Computed values

## LiAg2AsO4 [I-4]
r2SCAN shifted to the HSE06 gap results
refractive index perpendicular to the c axis at 589 nm: 1.98
refractive index n_c at 589 nm: 1.95

## Sr₆Bi₂PN [P2₁/c, #14]
r2SCAN shifted to the HSE06 gap + spin-orbit coupling results
RI at 589 nm (along b): 3.63
RI at 589 nm (vibration direction 53° from a): 3.61
refractive index (589 nm, 18° from c): 3.64

## C₁₄H₁₄Sn [P1̄, #2]
r2SCAN+rVV10 shifted to the HSE06 gap results
589 nm refractive index along an indicatrix axis inclined at 23° to b: 1.65
refractive index (589 nm, 22° from c): 2.12
RI at 589 nm (vibration direction 28° from a): 2.15

## KFePd₃O₈ [Cm, #8]
r2SCAN shifted to the HSE06 gap results
refractive index (589 nm, 23° from c): 3.27
589 nm refractive index along an indicatrix axis inclined at 11° to b: 3.42
RI at 589 nm (vibration direction 64° from a): 3.67

## C₆H₁₂ClCuNO₅ [Cc, #9]
r2SCAN+rVV10 shifted to the HSE06 gap results
RI at 589 nm (along b): 1.64
n_a(589 nm): 1.65
RI (λ = 589 nm, ⊥ ab plane): 1.69

## AgBiGe₂O₆ [C2/c, #15]
r2SCAN shifted to the HSE06 gap + spin-orbit coupling results
refractive index (589 nm, nearly ⊥ bc plane): 2.09
refractive index (589 nm, 9° from c): 2.09
RI at 589 nm (along b): 2.11

## MnCmO₄ [I4₁/amd, #141]
r2SCAN+U shifted to the HSE06 gap results
refractive index perpendicular to the c axis at 589 nm: 2.33
refractive index n_c at 589 nm: 2.48

## Ba2Si5N8 [Pmn21]
r2SCAN shifted to the HSE06 gap results
n_a(589 nm): 2.13
RI at 589 nm (along b): 2.15
refractive index n_c at 589 nm: 2.13

## Cu₂OCl₂ [Fddd, #70]
r2SCAN shifted to the HSE06 gap results
n_a(589 nm): 2.07
RI at 589 nm (along b): 2.23
refractive index n_c at 589 nm: 2.25

## K₃Dy₃PaS₈ [R3̄m, #166]
r2SCAN+rVV10 shifted to the HSE06 gap results
refractive index perpendicular to the c axis at 589 nm: 2.31
refractive index n_c at 589 nm: 2.07

## Sr₃Sc₂Bi₄ [C2/m, #12]
r2SCAN shifted to the HSE06 gap + spin-orbit coupling results
RI at 589 nm (vibration direction 50° from a): 3.27
refractive index (589 nm, 16° from c): 3.75
RI at 589 nm (along b): 3.56

## Mg₆Ge₂Si [Immm, #71]
r2SCAN shifted to the HSE06 gap results
n_a(589 nm): 4.74
RI at 589 nm (along b): 4.75
refractive index n_c at 589 nm: 4.73

## YSiS₃ [P2₁/c, #14]
r2SCAN shifted to the HSE06 gap results
RI at 589 nm (vibration direction 53° from a): 2.60
refractive index (589 nm, 20° from c): 2.62
RI at 589 nm (along b): 2.62

## arsenopyrite-type FeAsSe
r2SCAN shifted to the HSE06 gap results
RI at 589 nm (along b): 4.70
refractive index (589 nm, 11° from c): 4.82
RI at 589 nm (vibration direction 12° from a): 5.21

## AgGaIBr₃ [P1, #1]
r2SCAN+rVV10 shifted to the HSE06 gap results
refractive index (589 nm, 15° from c): 1.98
RI at 589 nm (vibration direction 44° from a): 2.00
RI at 589 nm (vibration direction 49° from a): 2.05

## Rb₂Er₂TeS₆ [C2/m, #12]
r2SCAN+rVV10 shifted to the HSE06 gap results
RI (λ = 589 nm, ⊥ ab plane): 2.49
n_a(589 nm): 2.81
RI at 589 nm (along b): 2.83